TaMo₇ in Im3̄m; DFT-r2SCAN; dimensionless electron–phonon coupling λel-ph 0.309; electron mean free path λ (300 K) 16.87 nm
TaHfWMo in F4̄3m, same cell size and shape as TaNbWMo; DFT-r2SCAN; dimensionless electron–phonon coupling λel-ph 0.674; electron mean free path λ (300 K) 5.353 nm
Hf₂SiGe in Amm2; DFT-r2SCAN; dimensionless electron–phonon coupling λel-ph 0.195; electron mean free path λ (300 K) 15.48 nm
CaRhAg in Imma; DFT-r2SCAN; dimensionless electron–phonon coupling λel-ph 0.574; electron mean free path λ (300 K) 4.638 nm
WRuCu₂ in Ama2; DFT-r2SCAN; dimensionless electron–phonon coupling λel-ph 0.572; electron mean free path λ (300 K) 3.585 nm
CaNiAg in Imma; DFT-r2SCAN; dimensionless electron–phonon coupling λel-ph 0.210; electron mean free path λ (300 K) 10.40 nm
RuPdAlGa in Pmmm, same cell size and shape as RuPdZnGa; DFT-r2SCAN; dimensionless electron–phonon coupling λel-ph 0.194; electron mean free path λ (300 K) 30.65 nm
RhZnCu₄ in F4̄3m; DFT-r2SCAN; dimensionless electron–phonon coupling λel-ph 0.360; electron mean free path λ (300 K) 7.383 nm
ZrVC in C2/m; DFT-r2SCAN; dimensionless electron–phonon coupling λel-ph 0.353; electron mean free path λ (300 K) 4.631 nm
LaGa3 in Pmmn; DFT-r2SCAN; dimensionless electron–phonon coupling λel-ph 0.428; electron mean free path λ (300 K) 8.421 nm
ZrV₂Mo₃ in Cmmm; DFT-r2SCAN; dimensionless electron–phonon coupling λel-ph 0.653; electron mean free path λ (300 K) 4.757 nm
NbSiAs in P4/nmm, -1% biaxial strain in the (110) plane; DFT-PBEsol; dimensionless electron–phonon coupling λel-ph 0.197; electron mean free path λ (300 K) 12.97 nm